Calculated properties

compound  case  method  remark  result
amorphous AlF3  reaction Al(C2H5)2* + F* + Zn(C2H5)2(g) → Al(C2H5)3* + ZnF(C2H5)(g) at a top Al atom (originally bonded to 5 F), cell area 1.39 nm²  rev-vdW-DF2//r2SCAN+rVV10  not checked against measurements; a state may be metastable; one site of one small amorphous model  reaction energy ΔE for taking up the ligand 1.80 eV
tBuCOOH adsorbed on 4H-SiC(0001), with one OH on each top Si atom  intact molecule, surface coverage 1.02 nm^-2  rev-vdW-DF2//r2SCAN+rVV10  not checked against measurements; an idealized termination  energy of adsorption, negative when adsorption is favorable -0.67 eV
ZrO2:Ce (Pca2₁, Ce on 12.5% of cation sites)  ε_biax = -2%, (111) film, one Zr28Ce4O64 SQS, monodomain, axes: 1 long, 3 along P (P = 0 in fluorite)  r2SCAN+rVV10  -  clamped-ion piezoelectric stress constant e33 0.66 C/m²; e33, ionic part -3.08 C/m²; unrelaxed-ion elastic constant C33 435 GPa
B substituting for one Mo atom 0.7 Å beneath the stepped Mo(321) surface  -  rev-vdW-DF2  -  height of the boron atom over the uppermost atoms of the pristine surface -1.25 Å; off-site displacement of B 0.66 Å; nearest B–Mo separation 2.30 Å; net Bader charge of B -0.76 e; maximum host-atom displacement 0.09 Å
monoclinic (P21/c) Hf0.5Zr0.5O2 where Al and Si occupy 12.5% and 6.25% of the cation sites and compensating vacancies occupy 3.12% of the O sites  σ = 0, single SQS configuration, Hf13Zr13Al4Si2O62  LDA  not checked against measurements  calculated energy gap (counting any defect levels) 3.76 eV
methyl-terminated amorphous SiO2 with residual OH (2.8 Si-CH3 and 1.4 OH per nm²), a model of SiOCH  tricarbonyl(cycloheptatriene)molybdenum adsorbed, supercell area of 1.45 nm²  r2SCAN+rVV10  one patch of a glass that a learned potential made; the slab may have a lower form  closest O···H contact, O of the molecule to H of the surface 1.93 Å; Bader charge of the adsorbate 0.02 e
monoclinic (P21/c) ZrO2 with Ti on 3.12% of the cation sites  stress-free, one quasi-random Zr31TiO64 cell  r2SCAN+rVV10  -  effective coordination of Ti atoms 5.8; average first-shell bond length of Ti 2.015 Å; effective coordination of Zr atoms 6.7; average first-shell bond length of Zr 2.141 Å; effective coordination of O atoms 3.4; average first-shell bond length of O 2.137 Å
amorphous Ga-Zn mixed oxide with a molar Ga-to-Zn ratio of 1:1  Zn atom (neighbours O at 1.99, 2.03, 2.05, 2.12 and 2.21 Å; nearest metal Ga at 2.97 Å; 4.72 Å from the defect) at an O vacancy (charge +1; the missing O was bonded to 2 Ga and 1 Zn; nearest metals Ga at 1.7 Å, Ga at 2.9 Å, Zn at 3.0 Å, Ga at 3.0 Å and Ga at 3.7 Å)  r²SCAN  a learned potential made the glass; this form is never the stable one in HSE06  integrated s spin density within the atom's PAW sphere 0.003 electrons; p-orbital spin population in the atom's PAW sphere 0.001 electrons; n_d↑ − n_d↓ in the atom's PAW sphere 0.001 electrons
H2O2 on the 2×1 reconstructed Si(100) surface terminated by one H per dimer atom  coverage 0.85 per nm², reacted: split into O (on Si) and OH2 (unbound), 1 O-O and 1 O-H bonds opened and 1 O-H bond formed  r2SCAN+rVV10  not checked against measurements; other products may be lower  reaction energy for chemisorption from the gas, with reaction at the surface (negative = exothermic) -5.41 eV
SiH3F* dissociation to SiH2F* + H* at the (211) surface of iridium  -  r2SCAN+rVV10//rev-vdW-DF2  not checked against measurements; a pose with a barely broken bond is lower  reaction energy with each species adsorbed separately -2.11 eV
H interstitial near the amorphous HfO2/amorphous InGaZnO4 interface  distance to interface 1 = 1.0 Å, in a-InGaZnO4, CN(O) = 1 at q = +1, CN(In) = 1 and CN(Zn) = 1 at q = -1  HSE  one site in one model; one charge is only metastable; the glass itself may hold the carrier; this method missed its lab check  thermodynamic charge-state transition energy (+1/-1) measured from the valence band top of amorphous InGaZnO4 3.41 eV; trap level (+1/-1) below E_C of a-InGaZnO4 -0.79 eV; thermodynamic charge-state transition energy (+1/-1) measured from the valence band top of amorphous HfO2 3.15 eV; trap level (+1/-1) below E_C of a-HfO2 2.40 eV
reaction Rh(Cp)* → Rh(cyclo[CCHCHCHCH])* + H* on Rh(111)  -  r2SCAN+rVV10//rev-vdW-DF2  this method puts whole depositions too far uphill; the slab's lower magnetic state isn't used  reaction energy with each species adsorbed separately -0.23 eV
single gas-phase pair of neutral Ti atoms  lowest electronic state found, unrestricted calculation  scalar-relativistic ωB97M-V  unlike r2SCAN's  net unpaired electron count at an internuclear distance of 1 Å 2; net unpaired electron count at an internuclear distance of 1.1 Å 2; net unpaired electron count at an internuclear distance of 1.2 Å 2; net unpaired electron count at an internuclear distance of 1.3 Å 2; net unpaired electron count at an internuclear distance of 1.4 Å 2; net unpaired electron count at an internuclear distance of 1.5 Å 2
non-crystalline Ta2O5 with 4.7 surface OH groups per square nanometer  reaction O-[C4H12NSi]* + HfCl4 → O-HfCl3* + [C4H12NSi]Cl at a full inhibitor layer of bis(dimethylamino)dimethylsilane (bound by SiMe2(NMe2)2 + H* → SiC4H12N* + C2H7N; 3.1 per nm²), less one molecule per cell,, supercell area of 1.27 nm²  r2SCAN+rVV10  not checked against measurements; one patch of a glass that a learned potential made; other bonds change too; the slab has a lower form  overall energy change of reaction from isolated reactants to isolated products -0.87 eV
O adsorbed on clean Cu(110), coverage 2.8 nm⁻²  removal of one surface atom as CuO(g), cell area 0.72 nm²  RPBE//r2SCAN+rVV10  not checked against measurements; a rebuilt layer, which a real surface needn't reach; an upper bound  energy required for removal at the least strongly held site found, any ligands being taken from the surface 4.64 eV
the gas-phase reaction [AlCl2(OtBu)]2 → 2 AlCl2(OtBu)  -  ωB97M-V//PBE0-D3(BJ)  not checked against measurements  ΔH_diss at 298 K 315.8 kJ mol⁻¹; reaction Gibbs free energy at 298 K and 1 bar 247 kJ mol⁻¹; reaction Gibbs free energy at 500 K and 1 bar 200 kJ mol⁻¹; reaction Gibbs free energy at 700 K and 1 bar 154 kJ mol⁻¹